CeMnSi₂ (Cmcm); r2SCAN; distance between nearest silicon atoms 2.36 Å; dNN(Mn–Si) 2.48 Å; dNN(Ce–Si) 3.11 Å
Cu2Cr3TaS8 (Pm); r2SCAN; dNN(Cu–S) 2.21 Å; dNN(Ta–S) 2.34 Å; dNN(Cr–S) 2.35 Å